Compound, Symmetry, System, Functional, Result
C16H12N2O5Pb, C2/c, -, r2SCAN+rVV10, layer electron affinity 2.17 eV; layer thickness between outermost nuclei 14.59 Å; layer spacing in the crystal 9.79 Å; shortest contact between layers 2.33 Å
Mg4TiN4, P-1, "(001) facet, outermost layer half a plane of Mg, subsurface N", DFT-r2SCAN, outer atoms move out from slab middle (Mg) 0.01 Å